a-Hf0.5Zr0.5O2-coated a-SiO2, Hf atom (bonded to 5 O at 1.96 to 2.32 Å and 1 Zr at 3.63 Å; 2.1 Å from the defect's centre; 0.9 Å into the amorphous Hf0.5Zr0.5O2 from the interface) at an O vacancy (charge 0; 2.7 Å into the amorphous Hf0.5Zr0.5O2 from the interface) in a stack / r2SCAN ΔSCF on HSE06 geometries (remark: atoms' shifts narrowly missed their lab check; one small model of the interface; the frozen core made Hf's shifts 21% too large in test molecules) / Hf 4f core-electron binding energy shift (ΔCEBE), zeroed at the interior average of the amorphous Hf0.5Zr0.5O2 film without the defect: -0.88 eV
m-HfO2(001) on a-SiO2, Hf atom (bonded to 6 O at 2.06 to 2.33 Å and 1 Si at 2.86 Å; 2.0 Å from the defect's centre; 0.9 Å into the monoclinic HfO2 from the interface) at an O vacancy (charge -1; spin moment 1 μB; 0.6 Å into the amorphous SiO2 from the interface) in a stack / PBEsol ΔSCF on HSE06 geometries (remark: atoms' shifts narrowly missed their lab check; one small model of the interface; the mean of any spin-split line; the frozen core made Hf's shifts 21% too large in test molecules) / Hf 4f core-level shift relative to the same atom in the defect-free structure: -1.32 eV
monoclinic HfO2, F_{O}-Zr_{Hf} complex, charge +1, on the O site with 3 Hf at 2.04 to 2.14 Å, atom: Hf with 6 O at 2.04 to 2.22 Å and 1 F at 2.18 Å, 2.2 Å from the defect / HSE06 ΔSCF on r2SCAN geometries (remark: such values missed their lab check, which had only other elements; the frozen core may make Hf's shifts 10 to 20% too large) / Hf 4f core-level shift (CLS) referenced to the ideal bulk crystal: 0.56 eV